Computed values

With DFT (LDA), we obtain for TeP2O6F2 (P-3, trigonal) a calculated smallest direct gap of 3.876 eV.